| crystal | system | method | remark | dissociation energy at 0 K [eV] |
|---|---|---|---|---|
| the gas-phase dissociation LaMeCl2⁻ → LaMeCl⁻ + Cl | - | ωB97M-V//ωB97X-D3(BJ) | not checked against measurements | 5.44 |
| gas-phase dissociation SiH3(Me-amd)⁺ (rearranged) → SiH3⁺ + Me-amd | Me-amd: N,N'-dimethylacetamidinato | ωB97M-V//ωB97X-D3(BJ) | not checked against measurements | 4.65 |
| gas-phase dissociation AlH2Me⁻ → AlHMe⁻ + H | - | ωB97M-V//ωB97X-D3(BJ) | not checked against measurements | 2.75 |
| breakup of the free negative ion GaOI⁻ into GaO and I⁻ fragments | - | ωB97M-V//ωB97X-D3(BJ) | not checked against measurements | 1.40 |
| gas-phase dissociation ZrMeCl3⁻ → ZrCl3 + CH3⁻ | - | ωB97M-V//ωB97X-D3(BJ) | not checked against measurements | 4.22 |
| gas-phase dissociation SiMe(NH2)3⁺ → SiMe(NH2)2⁺ + NH2 | - | ωB97M-V//ωB97X-D3(BJ) | not checked against measurements | 1.64 |
| gas-phase dissociation Ru(allyl)2⁻ → Ru(allyl)⁻ + allyl | - | ωB97M-V//ωB97X-D3(BJ) | not checked against measurements; a ground state's spin is unsure; spin-contaminated; lacks the spin-orbit correction | 3.89 |
| the gas-phase dissociation CF3SF5⁻ → SF5⁻ + CF3 | parent molecule: trifluoromethylsulfur pentafluoride | ωB97M-V//ωB97X-D3(BJ) | not checked against measurements | 0.16 |
| F loss from SbF<sub>2</sub>Br⁺ to give SbFBr⁺ in the gas phase | - | ωB97M-V//ωB97X-D3(BJ) | not checked against measurements | 2.49 |
| gas-phase dissociation Nb(OMe)3⁻ → Nb(OMe)2 + OCH3⁻ | - | ωB97M-V//ωB97X-D3(BJ) | not checked against measurements | 2.70 |
| the gas-phase dissociation TaH2F3⁺ (rearranged) → TaH2F2⁺ + F | - | ωB97M-V//ωB97X-D3(BJ) | not checked against measurements | 4.79 |
| formation of MoS<sub>2</sub>⁺ by gas-phase elimination of atomic S from the rearranged molecular ion MoS<sub>3</sub>⁺ | - | ωB97M-V//ωB97X-D3(BJ) | not checked against measurements; the double hybrid and the other functionals disagree; unsure, as CCSD(T) disagrees; spin-contaminated | 3.80 |
| bond cleavage in gaseous FeO(OH)<sub>2</sub>⁻ yielding Fe(OH)<sub>2</sub>⁻ and a neutral O atom | - | ωB97M-V//ωB97X-D3(BJ) | not checked against measurements; unsure, as CCSD(T) disagrees; the double hybrid and the other functionals disagree | 4.27 |
| gas-phase dissociation ZrMeF3⁺ → ZrF3⁺ + CH3 | - | ωB97M-V//ωB97X-D3(BJ) | not checked against measurements | 1.29 |
| H loss from AsHF⁺ to give AsF⁺ in the gas phase | - | ωB97M-V//ωB97X-D3(BJ) | not checked against measurements | 2.84 |
| gas-phase dissociation GaMeF2⁻ → GaMeF + F⁻ | - | ωB97M-V//ωB97X-D3(BJ) | not checked against measurements | 2.94 |
| the gas-phase dissociation Nb(NtBu)(NEt2)3⁻ → Nb(NtBu)(NEt2)2 + NEt2⁻ | - | ωB97M-V//ωB97X-D3(BJ) | not checked against measurements | 2.97 |
| gas-phase dissociation SiH2(vinyl)⁺ → SiH(vinyl) + H⁺ | - | ωB97M-V//ωB97X-D3(BJ) | not checked against measurements | 9.13 |
| breakup of the free negative ion AsO(OH)⁻ into As(OH) and O⁻ fragments | - | ωB97M-V//ωB97X-D3(BJ) | not checked against measurements | 4.99 |
| the gas-phase dissociation Ni(CO)(PF3)⁺ → Ni(PF3)⁺ + CO | - | ωB97M-V//ωB97X-D3(BJ) | not checked against measurements; far from the other functionals; the double hybrid and the other functionals disagree | 1.50 |
| dissociation of gaseous LaOF⁺ into LaF and O⁺ | - | ωB97M-V//ωB97X-D3(BJ) | not checked against measurements; spin-contaminated | 12.61 |
| gas-phase dissociation Si(NHtBu)2⁺ → Si(NHtBu)⁺ + NHtBu | - | ωB97M-V//ωB97X-D3(BJ) | not checked against measurements | 2.64 |
| the gas-phase dissociation H2CS⁻ → HCS⁻ + H | - | ωB97M-V//ωB97X-D3(BJ) | not checked against measurements | 3.54 |
| gas-phase dissociation Ge(NMe2)2⁺ → Ge(NMe2)⁺ + NMe2 | - | ωB97M-V//ωB97X-D3(BJ) | not checked against measurements | 1.92 |